Computed values

HfTa2Zr3N6 (#187), cell parameters taken from HfTa2Nb3N6 / HSE06 hybrid DFT / calculated band gap 0.00 eV